DFT results

According to HSE06 + SOC, Be2SnGeAs4 in I-4 has a relaxation-time-normalized electrical conductivity of the undoped crystal at 600 K of 4e-05 ×10¹⁸ per Ω m s and a relaxation-time-normalized electrical conductivity of the undoped crystal at 900 K of 0.0043 ×10¹⁸ per Ω m s.